First-principles data

Ni(CH3N(CH3)CH2CHN(CH3)CH3)Cl2 adsorbed on Ni-terminated δ-Ni2Si(100) (axes b < a < c) by RPBE//rev-vdW-DF2 (remark: the same calculation in rev-vdW-DF2 missed its lab check; some starts fell apart, so it may be short-lived) -> formation energy (against Ni(s), CH4(g), NH3(g), HCl(g) and H2(g)) 5.91 eV
F dopant at the O site of amorphous In-Ga-O with cation ratio In:Ga = 1:1, relative to half a molecule each of F2 and O2, electron chemical potential at the CBM, O site with original nearest neighbours Ga at 1.84, 1.86 Å and In at 2.08 Å by HSE06 (relaxed in HSE06) (remark: a learned potential made the glass; not checked against measurements; one site in one model; includes a lasting rearrangement of the glass) -> formation energy (charge -1) 1.67 eV
interstitial O2 molecule in a-InGaZnO of composition In:Ga:Zn = 4:1:1, at a site next to a void, relaxing in charge state 0 to triplet O2 with one O not bonded to any metal and the other bonded to In at 2.48 Å, Fermi level at the CBM, relative to O2 gas by HSE06 (relaxed in HSE06) (remark: a learned potential made the glass; not checked against measurements, and a related check on crystals missed; without dispersion; one site in one model; includes a lasting rearrangement of the glass) -> formation energy (charge -1) 0.91 eV, formation energy (charge -2) 0.61 eV
Ni/Si-terminated NiSi(111) with adsorbed CH3CCH2N(CH3)CH3 by rev-vdW-DF2 (remark: this method missed its lab check) -> formation energy (against CH4(g), NH3(g) and H2(g)) 2.96 eV
Hf/N-terminated HfN(100) with adsorbed Hf(NH)Cl by optB88-vdW//rev-vdW-DF2 (remark: the same calculation in rev-vdW-DF2 missed its lab check) -> formation energy (against Hf(s), HCl(g), NH3(g) and H2(g)) -3.64 eV
Ru(cyclo[CH2CHCHCHCHCH]) adsorbed on Ru/Si-terminated CsCl-type RuSi(110) by r²SCAN+rVV10//rev-vdW-DF2 (remark: the same calculation in rev-vdW-DF2 missed its lab check) -> formation energy (against Ru(s), CH4(g) and H2(g)) 6.79 eV
single Cl-for-O substitution in amorphous-phase InGaZnO4, at an O site originally bonded to Ga at 1.93 Å, Zn at 1.95 Å, Ga at 1.97 Å, Fermi level at the conduction band minimum, against ½Cl2 and ½O2 by hybrid DFT (HSE06) (remark: a learned potential made the glass; not checked against measurements; one site in one model; includes a lasting rearrangement of the glass) -> formation energy (charge -1) 2.86 eV
Me-amd adsorbed on Al-terminated θ-CuAl2(001), Me-amd: N,N'-dimethylacetamidinate by optB88-vdW//rev-vdW-DF2 (remark: the same calculation in rev-vdW-DF2 missed its lab check) -> formation energy (against CH4(g), NH3(g) and H2(g)) 2.18 eV